Relaxed structures from a DFT study of interstitial Cu in Zn2SnO4 (P4122)

They can include metastable forms and reference structures, such as a clean host or a free molecule. Learned potentials proposed many of the starting structures, and made any amorphous part.

A periodic cell (CuO160Sn40Zn80, charge +1), relaxed in r2SCAN:
281
Lattice="6.133 12.266 -8.6148 6.133 12.266 8.6148 12.266 -6.133 -8.6148" pbc="T T T"
Zn 17.02 6.127 -15.078
O 18.33 7.694 -15.135
O 16.829 3.216 -12.991
O 16.833 6.07 -12.979
O 16.825 9.32 -13.013
Zn 18.401 10.691 -12.979
Sn 15.329 4.701 -12.919
O 13.832 6.076 -12.868
O 13.85 9.332 -12.839
Zn 16.828 7.664 -11.837
O 15.19 4.559 -10.851
O 15.21 10.68 -10.858
Zn 13.639 -0.005 -10.768
Sn 13.696 3.071 -10.771
O 12.323 4.568 -10.822
Zn 13.639 6.132 -10.769
Sn 19.846 9.118 -10.788
Sn 13.702 9.195 -10.77
O 12.328 10.694 -10.825
O 18.521 10.683 -10.809
O 12.327 1.566 -10.72
O 15.193 1.581 -10.708
O 12.326 7.699 -10.715
O 15.195 7.707 -10.684
O 18.453 7.664 -10.714
O 21.282 13.795 -10.636
Zn 20.021 12.004 -10.378
Zn 10.7 4.583 -9.704
Zn 16.839 4.579 -9.701
Zn 10.703 10.703 -9.699
Zn 16.847 10.707 -9.692
O 13.844 0.069 -8.665
Sn 15.358 1.436 -8.653
O 13.855 2.924 -8.701
O 13.833 6.193 -8.671
O 7.706 9.053 -8.701
O 13.85 9.058 -8.701
O 7.699 12.32 -8.671
O 13.834 12.316 -8.667
O 19.96 15.197 -8.68
Zn 12.269 -4.762 -8.62
O 10.7 0.055 -8.563
Zn 12.263 1.372 -8.636
O 10.676 2.931 -8.552
O 10.699 6.19 -8.562
O 16.835 6.19 -8.559
Zn 12.265 7.509 -8.618
Zn 18.402 7.501 -8.603
Sn 9.199 7.563 -8.619
Sn 15.336 7.563 -8.615
O 10.699 12.316 -8.567
O 16.838 12.332 -8.569
Zn 12.264 13.628 -8.62
Sn 15.32 13.699 -8.596
Zn 18.377 13.67 -8.575
Sn 21.479 13.751 -8.55
O 10.688 9.057 -8.536
O 16.831 9.06 -8.534
O 19.969 12.354 -8.494
O 16.808 15.198 -8.522
Zn 7.683 4.569 -7.55
Zn 13.824 4.578 -7.55
Zn 13.826 -1.557 -7.544
Zn 19.961 10.644 -7.456
Zn 7.694 10.701 -7.547
Zn 13.819 10.699 -7.541
Zn 19.957 16.866 -7.515
O 9.326 -4.567 -6.558
O 15.519 1.586 -6.588
O 9.347 13.83 -6.553
Sn 10.804 -3.085 -6.494
Zn 10.897 -0.008 -6.471
O 9.339 1.577 -6.548
O 12.183 1.587 -6.546
Sn 10.811 3.089 -6.493
Zn 10.892 6.139 -6.463
Zn 17.026 6.135 -6.461
O 6.076 7.697 -6.515
O 9.341 7.707 -6.549
O 12.209 7.698 -6.518
O 15.474 7.704 -6.546
O 18.344 7.705 -6.515
Sn 10.834 9.197 -6.466
Sn 16.957 9.195 -6.458
Zn 10.885 12.254 -6.468
Zn 17.016 12.266 -6.453
O 12.216 13.815 -6.521
O 15.472 13.84 -6.535
O 18.329 13.839 -6.494
O 21.616 13.867 -6.503
Sn 10.854 15.316 -6.48
Zn 17.02 18.401 -6.461
O 9.331 -1.584 -6.378
O 12.179 -1.599 -6.446
O 15.474 4.542 -6.383
O 9.325 4.569 -6.387
O 12.209 4.564 -6.408
Sn 4.724 9.211 -6.435
O 6.089 10.708 -6.399
O 9.336 10.682 -6.38
O 12.207 10.694 -6.41
O 15.47 10.688 -6.38
O 18.327 10.696 -6.394
Sn 16.956 15.341 -6.449
O 12.213 16.829 -6.405
O 15.466 16.824 -6.374
O 18.337 16.835 -6.401
O 21.61 16.822 -6.373
Zn 13.871 1.694 -5.582
Zn 7.689 1.554 -5.393
Zn 7.7 7.69 -5.393
Zn 13.826 7.689 -5.391
Zn 7.695 13.779 -5.422
Zn 13.825 13.818 -5.382
Zn 19.945 13.826 -5.363
Zn 19.953 19.951 -5.389
O 13.836 -0.152 -4.674
O 10.71 -0.063 -4.354
O 4.56 3.204 -4.381
O 10.666 3.222 -4.417
O 16.816 3.19 -4.398
O 4.565 6.073 -4.36
O 10.695 6.074 -4.365
O 16.841 6.07 -4.364
O 10.69 9.335 -4.396
O 16.816 9.338 -4.39
O 10.7 12.198 -4.367
O 16.829 12.204 -4.357
O 10.697 15.454 -4.403
O 16.815 15.477 -4.384
Sn 9.219 16.934 -4.353
O 10.681 18.335 -4.358
O 16.827 18.342 -4.36
Zn 6.134 -1.379 -4.309
Sn 9.194 -1.442 -4.313
O 7.709 -0.056 -4.25
Sn 9.182 4.715 -4.316
Sn 15.344 4.702 -4.313
Zn 6.128 4.76 -4.307
Zn 12.262 4.768 -4.311
O 7.687 6.08 -4.253
O 13.84 6.069 -4.261
Sn 9.202 10.824 -4.31
Sn 15.328 10.831 -4.308
Zn 6.137 10.893 -4.297
Zn 12.267 10.884 -4.312
Zn 18.393 10.888 -4.297
O 13.829 12.204 -4.253
O 19.964 12.2 -4.252
Zn 12.268 17.022 -4.312
Sn 15.326 16.97 -4.305
Zn 18.393 17.03 -4.303
O 13.824 18.342 -4.253
O 7.711 3.199 -4.219
O 13.854 3.204 -4.221
O 7.712 9.333 -4.226
O 13.842 9.335 -4.228
O 19.977 9.337 -4.222
O 7.706 12.205 -4.244
O 7.725 15.439 -4.234
O 13.841 15.469 -4.227
O 19.973 15.478 -4.223
Cu 12.784 0.762 -3.504
Zn 10.465 1.631 -3.286
Zn 4.565 1.55 -3.231
Zn 4.585 7.695 -3.239
Zn 10.711 7.695 -3.238
Zn 16.844 7.694 -3.238
Zn 10.728 13.808 -3.24
Zn 16.841 13.827 -3.237
Zn 10.698 19.953 -3.226
Zn 16.844 19.96 -3.234
O 9.099 16.772 -2.265
O 9.056 4.538 -2.243
O 15.212 4.539 -2.236
O 2.92 4.553 -2.229
O 6.179 4.58 -2.209
O 12.333 4.591 -2.213
Zn 7.511 6.133 -2.152
Zn 13.645 6.151 -2.171
Sn 7.569 9.188 -2.158
Sn 13.696 9.201 -2.158
Sn 19.826 9.193 -2.152
O 6.196 10.691 -2.206
O 9.063 10.679 -2.238
O 12.323 10.7 -2.211
O 15.189 10.686 -2.239
O 18.456 10.697 -2.203
Zn 13.641 12.262 -2.156
Sn 13.704 15.326 -2.159
O 12.329 16.83 -2.212
O 15.187 16.823 -2.237
Zn 13.643 18.4 -2.156
Sn 13.698 21.458 -2.157
Zn 7.49 -0.009 -2.149
O 2.921 1.572 -2.075
O 6.175 1.563 -2.098
O 8.992 1.566 -2.05
O 12.16 1.714 -2.062
Sn 7.529 3.077 -2.144
Sn 13.705 3.097 -2.126
O 6.194 7.694 -2.101
O 9.064 7.702 -2.073
O 12.321 7.704 -2.103
O 15.188 7.702 -2.085
O 18.455 7.692 -2.103
Zn 7.525 12.23 -2.135
O 9.081 13.817 -2.067
O 12.327 13.831 -2.097
O 15.194 13.838 -2.075
O 12.31 19.964 -2.094
O 15.19 19.97 -2.074
Zn 4.564 4.57 -1.078
Zn 10.704 4.58 -1.086
Zn 16.86 4.584 -1.075
Zn 10.71 10.704 -1.08
Zn 16.833 10.709 -1.086
Zn 10.76 16.832 -1.049
O 1.578 2.921 -0.084
O 7.702 2.927 -0.078
O 7.708 6.188 -0.058
O 13.831 6.184 -0.066
O 7.717 9.056 -0.086
O 13.842 9.054 -0.089
O 13.834 12.318 -0.056
O 7.731 15.198 -0.096
O 13.84 15.187 -0.087
O 13.826 18.456 -0.058
Sn 3.068 1.427 -0.008
O 4.579 6.189 0.042
Zn 6.146 7.504 -0.003
Zn 12.266 7.508 -0.004
Sn 9.207 7.564 -0.003
Sn 15.327 7.555 -0.019
O 7.705 12.327 -0.048
Zn 12.272 13.635 0.001
Sn 9.212 13.691 0.012
Sn 15.33 13.692 -0.007
Zn 12.269 19.773 0.003
O 4.564 2.914 0.069
O 10.703 6.188 0.053
O 16.833 6.19 0.055
O 16.808 9.048 0.06
O 4.575 9.066 0.067
O 10.693 9.06 0.082
O 10.706 12.319 0.058
O 10.693 15.193 0.093
O 10.677 18.465 0.059
O 10.696 21.346 0.103
Zn 7.693 4.575 1.074
Zn 7.701 10.699 1.072
Zn 13.815 10.699 1.067
Zn 4.768 6.126 2.136
O 6.083 7.695 2.095
O 9.343 7.707 2.068
O 12.208 7.696 2.096
Sn 4.728 9.209 2.137
O 9.339 13.845 2.077
O 12.208 13.824 2.1
O 3.233 4.522 2.201
Sn 10.836 9.196 2.152
O 6.087 10.71 2.207
O 9.341 10.684 2.236
O 12.211 10.695 2.211
Zn 10.889 12.258 2.157
Sn 10.84 15.324 2.167
O 12.206 16.83 2.207
Zn 10.894 18.398 2.165
O 9.35 16.813 2.253
Zn 7.7 7.686 3.222
Zn 7.692 13.817 3.237
O 10.692 9.336 4.222
Sn 9.201 10.826 4.306
Zn 6.14 10.885 4.307
O 10.701 12.201 4.253
Sn 9.202 16.962 4.321
O 7.71 9.332 4.388
O 7.703 12.202 4.362
O 6.195 10.694 6.403
O 9.059 10.681 6.375
Zn 7.512 12.262 6.459

A periodic cell (CuO160Sn40Zn80, charge +1), relaxed in r2SCAN with forces of up to 0.11 eV/Å left:
281
Lattice="6.133 12.266 -8.6148 6.133 12.266 8.6148 12.266 -6.133 -8.6148" pbc="T T T"
Zn 17.026 6.11 -15.11
O 18.333 7.699 -15.126
O 16.824 3.192 -13.014
O 16.824 6.018 -13.028
O 16.806 9.353 -13.036
Sn 15.316 4.659 -12.944
O 13.848 6.069 -12.874
Zn 18.42 10.885 -12.939
O 13.852 9.329 -12.84
Zn 16.719 7.653 -12.054
O 18.547 7.686 -11.057
O 15.193 4.559 -10.862
O 15.181 10.704 -10.877
Zn 13.645 0.002 -10.766
Sn 13.698 3.062 -10.767
O 12.325 4.562 -10.825
Zn 13.633 6.123 -10.783
Sn 13.685 9.2 -10.773
O 12.325 10.704 -10.824
O 18.493 10.682 -10.828
Zn 19.797 12.278 -10.779
O 12.327 1.564 -10.711
O 15.198 1.582 -10.685
O 12.325 7.689 -10.731
O 15.191 7.71 -10.669
O 18.451 13.819 -10.714
O 21.327 13.839 -10.69
Cu 17.51 8.534 -9.828
Zn 16.807 10.953 -9.79
Zn 10.705 4.572 -9.696
Zn 16.831 4.578 -9.705
Zn 10.703 10.709 -9.695
O 13.84 0.062 -8.668
O 13.845 2.924 -8.697
O 13.796 6.158 -8.664
O 13.778 9.041 -8.698
O 7.703 9.055 -8.701
O 7.703 12.325 -8.666
O 13.851 12.329 -8.671
O 19.964 12.31 -8.678
O 19.97 15.178 -8.696
Zn 12.271 -4.762 -8.615
O 10.709 0.058 -8.559
Zn 12.272 1.373 -8.612
Sn 15.338 1.435 -8.617
O 10.687 6.186 -8.564
Zn 12.225 7.506 -8.641
Sn 15.241 7.543 -8.56
Sn 9.187 7.562 -8.615
O 10.704 12.324 -8.566
Zn 12.268 13.639 -8.619
Sn 15.319 13.742 -8.601
Zn 18.416 13.676 -8.602
Sn 21.468 13.687 -8.62
O 10.694 2.928 -8.53
O 16.815 6.213 -8.528
O 10.676 9.056 -8.542
O 16.553 9.258 -8.463
O 16.839 12.39 -8.54
O 16.817 15.218 -8.523
Zn 18.574 7.158 -8.245
Zn 19.951 10.689 -7.553
Zn 13.832 -1.557 -7.544
Zn 13.802 4.542 -7.523
Zn 7.684 4.569 -7.544
Zn 7.692 10.699 -7.548
Zn 13.821 10.71 -7.544
Zn 19.949 16.832 -7.548
O 21.606 13.829 -6.55
O 9.345 -4.554 -6.547
Sn 10.837 -3.055 -6.493
Zn 10.897 0.006 -6.461
O 9.343 1.572 -6.544
O 12.208 1.571 -6.511
O 15.479 1.589 -6.548
Sn 10.826 3.067 -6.46
Zn 10.877 6.13 -6.462
O 6.076 7.689 -6.519
O 9.339 7.707 -6.548
O 12.205 7.69 -6.522
O 15.457 7.711 -6.511
Sn 4.704 9.186 -6.471
Sn 10.837 9.195 -6.475
Zn 10.894 12.267 -6.468
O 9.348 13.848 -6.549
O 12.214 13.834 -6.522
O 18.34 13.837 -6.509
O 15.473 13.856 -6.534
Sn 10.844 15.337 -6.476
Sn 16.97 15.343 -6.455
Zn 17.021 18.398 -6.461
O 9.338 -1.57 -6.399
O 12.214 -1.562 -6.411
O 9.331 4.552 -6.38
O 12.198 4.566 -6.396
O 15.457 4.563 -6.363
Zn 16.909 6.134 -6.366
O 18.306 7.707 -6.408
Sn 16.935 9.226 -6.421
O 6.076 10.686 -6.42
O 9.344 10.679 -6.391
O 12.209 10.696 -6.412
O 18.333 10.691 -6.417
Zn 17.022 12.28 -6.442
O 12.214 16.841 -6.411
O 15.474 16.828 -6.374
O 18.346 16.837 -6.402
O 21.597 16.794 -6.395
O 15.45 10.707 -6.347
Zn 7.693 1.564 -5.394
Zn 13.83 1.559 -5.395
Zn 7.695 7.683 -5.394
Zn 13.782 7.695 -5.35
Zn 7.698 13.818 -5.397
Zn 13.823 13.828 -5.382
Zn 19.964 13.812 -5.392
Zn 19.958 19.948 -5.398
O 4.543 3.2 -4.389
O 10.682 3.206 -4.39
O 16.826 3.214 -4.394
O 4.563 6.07 -4.366
O 10.693 6.074 -4.362
O 10.694 9.331 -4.403
O 16.808 9.348 -4.366
O 10.706 12.198 -4.374
O 16.835 12.21 -4.354
O 10.705 15.48 -4.404
O 16.826 15.478 -4.387
O 16.835 18.341 -4.362
O 10.723 18.357 -4.375
Zn 6.127 -1.373 -4.305
Sn 9.182 -1.421 -4.339
O 7.689 -0.052 -4.262
O 10.707 -0.071 -4.349
O 13.845 -0.052 -4.256
Sn 9.192 4.701 -4.312
Sn 15.32 4.683 -4.283
Zn 6.13 4.759 -4.31
Zn 12.253 4.758 -4.302
O 7.694 6.075 -4.254
O 16.815 6.068 -4.32
Sn 9.21 10.816 -4.324
Zn 6.149 10.869 -4.323
Zn 12.269 10.886 -4.312
Sn 15.321 10.852 -4.283
Zn 18.396 10.895 -4.296
O 7.716 12.188 -4.283
O 19.962 12.204 -4.255
O 7.761 15.495 -4.259
Sn 9.227 16.993 -4.339
Zn 12.279 17.017 -4.312
Sn 15.334 16.968 -4.306
Zn 18.396 17.025 -4.306
O 13.836 18.342 -4.254
O 7.707 3.205 -4.227
O 13.839 3.197 -4.218
O 13.827 6.067 -4.243
O 7.709 9.332 -4.229
O 13.839 9.343 -4.215
O 19.97 9.344 -4.214
O 13.822 12.219 -4.24
O 13.849 15.472 -4.224
O 19.968 15.454 -4.224
Zn 10.752 13.821 -3.268
Zn 4.575 1.558 -3.226
Zn 10.706 1.569 -3.242
Zn 4.578 7.687 -3.235
Zn 10.707 7.692 -3.237
Zn 16.834 7.698 -3.2
Zn 16.849 13.835 -3.233
Zn 10.716 19.965 -3.238
Zn 16.834 19.955 -3.235
O 9.111 16.834 -2.253
Zn 7.509 0.009 -2.158
Sn 7.561 3.07 -2.159
O 15.183 4.542 -2.222
O 2.924 4.559 -2.236
O 6.188 4.57 -2.214
O 9.055 4.557 -2.241
O 12.32 4.558 -2.207
Zn 7.508 6.133 -2.156
Sn 7.568 9.196 -2.161
O 6.2 10.714 -2.201
O 9.068 10.681 -2.249
O 12.322 10.7 -2.208
O 15.184 10.69 -2.223
O 18.459 10.702 -2.203
Zn 7.557 12.243 -2.189
Sn 7.681 15.339 -2.199
Sn 13.711 15.33 -2.154
O 12.338 16.83 -2.212
O 15.198 16.822 -2.237
Zn 13.645 18.399 -2.157
Sn 13.695 21.46 -2.155
O 2.924 1.578 -2.071
O 6.193 1.566 -2.1
O 9.064 1.583 -2.064
Sn 13.688 3.055 -2.148
Zn 13.632 6.128 -2.146
O 6.191 7.704 -2.101
O 9.062 7.712 -2.072
O 12.319 7.697 -2.099
O 15.183 7.709 -2.067
O 18.462 7.699 -2.097
Sn 13.689 9.198 -2.148
Sn 19.832 9.204 -2.142
Zn 13.636 12.266 -2.145
O 9.103 13.817 -2.084
O 12.33 13.836 -2.094
O 15.203 13.843 -2.071
O 12.323 19.962 -2.102
O 15.19 19.974 -2.073
Zn 4.572 4.582 -1.084
Zn 10.699 4.582 -1.086
Zn 16.839 4.566 -1.078
Zn 10.71 10.699 -1.081
Zn 16.837 10.716 -1.083
Zn 10.746 16.843 -1.067
O 1.578 2.925 -0.077
O 7.698 2.943 -0.086
O 7.704 6.193 -0.057
O 13.829 6.188 -0.053
O 7.71 9.045 -0.088
O 13.837 9.054 -0.08
O 7.809 12.227 -0.075
O 13.844 12.323 -0.054
O 7.717 15.129 -0.108
O 13.85 15.187 -0.083
O 13.825 18.451 -0.057
Sn 3.072 1.433 -0.001
O 4.576 6.201 0.048
O 16.832 6.19 0.045
Zn 6.138 7.509 -0.005
Zn 12.265 7.507 0
Sn 9.208 7.56 -0.003
Sn 15.327 7.562 -0.001
Zn 12.293 13.641 0.013
Sn 9.259 13.687 -0.017
Sn 15.344 13.696 -0.004
Zn 12.266 19.772 -0.003
O 4.558 2.93 0.072
O 10.704 6.19 0.054
O 4.552 9.08 0.083
O 10.686 9.063 0.087
O 16.819 9.056 0.066
O 10.736 12.313 0.058
O 10.702 15.196 0.087
O 10.703 18.452 0.058
O 10.685 21.316 0.076
Zn 7.698 4.588 1.081
Zn 7.716 10.613 1.125
Zn 13.815 10.703 1.066
Zn 4.776 6.146 2.142
O 6.083 7.724 2.092
O 9.339 7.713 2.068
O 12.209 7.694 2.099
O 9.327 13.836 2.059
O 12.2 13.831 2.104
O 3.225 4.571 2.214
Sn 4.7 9.212 2.15
Sn 10.84 9.192 2.157
O 6.057 10.742 2.192
O 9.347 10.682 2.25
O 12.21 10.695 2.214
Zn 10.895 12.261 2.163
Sn 10.829 15.332 2.162
O 9.323 16.805 2.234
O 12.202 16.827 2.208
Zn 10.889 18.393 2.153
Zn 7.697 7.684 3.227
Zn 7.73 13.829 3.291
O 10.693 9.337 4.228
Sn 9.204 10.824 4.32
Zn 6.129 10.889 4.316
O 10.693 12.208 4.256
Sn 9.197 16.967 4.308
O 7.706 9.34 4.386
O 7.699 12.197 4.368
O 6.19 10.697 6.41
O 9.057 10.684 6.383
Zn 7.509 12.262 6.47

A periodic cell (CuO64Sn16Zn32, charge +1), relaxed in r2SCAN with forces of up to 0.11 eV/Å left:
113
Lattice="6.133 6.133 -8.6148 6.133 -6.133 -8.6148 -6.133 6.133 -8.6148" pbc="T T T"
Zn 4.734 6.127 -23.736
O 6.043 4.578 -23.64
O 4.514 3.212 -21.639
Zn 6.189 4.732 -21.624
O 7.729 3.17 -21.467
O 4.526 6.021 -21.337
O 6.304 4.608 -19.553
O 2.84 4.598 -19.55
Sn 7.571 3.05 -19.385
O 2.92 1.578 -19.266
O 6.179 1.574 -19.328
O 9.05 1.563 -19.289
Zn 4.603 5.418 -19.298
O 2.904 7.746 -19.31
O 4.574 6.341 -17.471
O 1.533 0.051 -17.26
O 7.683 0.062 -17.278
O 1.584 2.922 -17.288
O 7.7 2.926 -17.308
O 1.58 6.199 -17.274
O 1.544 9.082 -17.306
O 10.681 0.061 -17.189
Sn 3.042 1.396 -17.184
Zn 6.125 1.358 -17.213
Sn 9.183 1.434 -17.221
Sn 3.02 7.629 -17.228
O 4.548 0.025 -17.149
Cu 4.511 4.556 -17.14
O 4.596 2.749 -17.005
Zn 1.564 4.577 -16.143
Zn 7.65 4.568 -16.145
O 3.236 7.64 -15.167
Zn 4.768 -0.054 -15.076
O -0.099 1.546 -15.093
O 3.176 1.518 -15.099
O 6.095 1.499 -15.066
O 9.354 1.552 -15.138
Sn -1.444 3.076 -15.086
Zn -1.389 6.125 -15.072
O -0.056 7.692 -15.133
Sn -1.437 9.178 -15.082
O 9.35 -1.55 -15.032
O 3.225 4.519 -14.951
O 6.023 4.53 -14.99
O -0.062 4.566 -15.024
Sn 4.7 2.941 -14.92
Zn 4.756 6.145 -14.919
Zn 1.529 1.552 -13.979
Zn 7.717 1.56 -13.974
Zn 1.56 7.667 -13.997
O 4.557 -2.958 -13.009
Sn 9.108 -1.469 -13.005
O 4.562 -0.087 -12.968
O -1.591 3.256 -13.023
O -1.589 6.092 -12.979
Sn 3.071 -1.463 -12.926
Zn 6.103 -1.404 -12.894
O 1.589 -0.074 -12.894
O 7.658 -0.07 -12.899
O 4.537 3.185 -12.907
Sn 3.04 4.687 -12.884
Zn 6.113 4.742 -12.871
Zn -0.015 4.777 -12.92
O 1.554 6.068 -12.857
O 4.547 6.055 -12.906
O 7.667 -2.967 -12.843
O 1.559 3.201 -12.828
O 7.695 3.215 -12.835
Zn -1.581 1.719 -11.855
Zn 4.565 1.499 -11.809
Zn -1.576 7.708 -11.83
O 2.948 -1.607 -10.858
O -3.227 4.565 -10.852
O 6.181 -1.585 -10.807
Zn 1.471 0.016 -10.792
Zn 7.48 -0.004 -10.787
Sn 1.415 3.066 -10.764
Sn 7.537 3.079 -10.769
O 0.037 4.562 -10.821
O 2.895 4.55 -10.824
O 6.171 4.572 -10.797
Zn 1.348 6.135 -10.758
O 6.19 -4.569 -10.693
Sn 7.566 -3.075 -10.749
O 0.054 1.558 -10.749
O 2.914 1.567 -10.672
O 6.187 1.555 -10.699
Zn 4.569 -1.578 -9.684
Zn -1.58 4.581 -9.692
Zn 4.546 4.565 -9.681
O 1.548 0.055 -8.664
O 1.561 2.918 -8.695
Zn 6.115 -4.755 -8.61
O 4.556 0.046 -8.555
Zn 0.028 1.43 -8.607
Sn 3.056 1.418 -8.603
Zn 6.121 1.352 -8.614
O 4.545 -3.218 -8.525
O -1.596 2.94 -8.521
O 4.537 2.914 -8.527
Zn 1.532 4.577 -7.563
Zn -4.578 4.579 -7.524
O -0.077 1.52 -6.527
O 3.188 1.579 -6.539
Sn -1.431 3.047 -6.457
O 3.18 -1.581 -6.377
O -2.934 4.511 -6.377
O -0.049 4.525 -6.398
Zn 1.546 1.538 -5.38
Sn 3.037 -1.406 -4.308
O 1.528 -0.057 -4.242
Zn -1.563 1.564 -3.194
Zn 1.369 0.002 -2.135
